Formula & Symmetry & Method & net magnetic moment μ [μB/atom] \\
\hline
rhombohedral CrCsTe$_{2}$ & R3m & PBEsol & 0.75 \\